Calculated properties

With PBEsol on HSE06 geometries, we obtain for a complex of a Be atom occupying an Al lattice site and a C atom occupying a N lattice site in wurtzite aluminum nitride (charge -1, spin 1/2, about C3v symmetry, nucleus: N with 1 Be at 1.77 Å and 3 Al at 1.88 to 1.89 Å, 3.09 Å from the atom with the most spin, mean of 3 alike) an isotropic part of the nitrogen-14 hyperfine tensor of 4.84 MHz, an axial part b of the ¹⁴N hyperfine interaction (A∥ = a_iso + 2b) of 1.98 MHz, a quadrupolar coupling constant CQ for nitrogen-14 of -0.29 MHz and a spin density integrated over the atom's Voronoi cell of 0.037 electrons. Calculations on interstitial Mo in wurtzite GaN in P63mc (charge +1, spin 1/2, about C3v symmetry, nucleus: N with 4 Ga at 1.93 to 2.07 Å and 1 Mo at 2.36 Å, 2.36 Å from the atom with the most spin, mean of 3 alike) with HSE06 yield an isotropic part of the nitrogen-14 hyperfine tensor of -3.08 MHz, an axial part b of the ¹⁴N hyperfine interaction (A∥ = a_iso + 2b) of 0.55 MHz, a quadrupolar coupling constant CQ for nitrogen-14 of 0.54 MHz, a η_EFG of 0.04, a spin density integrated over the atom's Voronoi cell of 0.008 electrons and an integrated s spin density inside the atomic PAW sphere of -0.001 electrons.